We ran HSE06 hybrid DFT on Cd_In in IGZO (R3m) (using elemental reference phases for the atomic chemical potentials) (remark: not checked against measurements) and found that its formation energy with Fermi level in mid gap is 2.71 eV, its most stable charge with Fermi level in mid gap is -1 e, its formation energy with Fermi level at valence band top (charge +1) is 3.23 eV, its formation energy with Fermi level at valence band top (charge 0) is 3.56 eV and its formation energy with Fermi level at valence band top (charge -1) is 4.23 eV.